First-principles data

| compound | space group | system | functional | remark | E_vac − E_CBM [eV] | experiment |
|---|---|---|---|---|---|---|
| Ag3In2BiO6 | C2/m | (010)-oriented surface, 5.1 Å film | GGA-PBEsol | - | 3.76 | - |
| alpha-germanium | - | (110)-oriented surface, 8.0 Å film, hydrogen-capped | GGA-PBE | - | 3.63 | - |
| WMoSe2Te2 | - | two-dimensional structure | GGA-PBE | doubtful | 4.09 | - |
| wurtzite cadmium sulfide | P63mc | (11-20)-oriented surface, 6.3 Å film | r²SCAN | - | 3.88 | CdS (P63mc): electron affinity = 4.5 eV (approximate value) |
| 6H-zinc sulfide | - | (10-10)-oriented surface, 4.4 Å film | r²SCAN | - | 4.00 | ZnS (zincblende, F-43m): electron affinity = 3.9 eV |
| CsI | - | (110) film, about 11 Å thick, with K for the outermost Cs | LDA | - | 2.53 | - |
| Bi2Te2Se | R-3m | two-dimensional structure, 1 layer | PBE+D3 | - | 4.44 | - |
| wurtzite aluminum nitride | P63mc | (10-10)-oriented surface, 21.4 Å film | PBE+D3 | - | 2.63 | AlN (wurtzite, P63mc): electron affinity = 1.9 eV (298 K) |
| Ga2NP | P3m1 | (11-20)-oriented surface, 3.6 Å film | GGA-PBE | - | 3.15 | - |
| ordered WS1.5Se0.5 | Cm | two-dimensional structure, 2 layers | LDA | doubtful | 3.84 | - |
| wurtzite GaP | P63mc | (10-10) surface, 13.4 Å film | LDA | - | 4.08 | GaP (cubic, F-43m): electron affinity = 4 eV |
| ordered AlP0.5As0.5 | Pmn21 | (100)-oriented surface, 9.9 Å film | GGA-PBEsol | - | 4.74 | - |
| α-NaS | P-62m | (10-10) surface, 17.7 Å film | GGA-PBE | - | 3.37 | - |
| ordered Cd0.5Zn0.5Se | P3m1 | (11-20)-oriented surface, 4.2 Å film | LDA | - | 3.59 | - |
| HfSn3Se8 | P2/m | two-dimensional structure, 2 layers | PBE+D3(BJ) | - | 5.70 | - |
| ordered In0.75Ga0.25S | Cm | two-dimensional structure, 1 layer | SCAN | doubtful | 4.52 | - |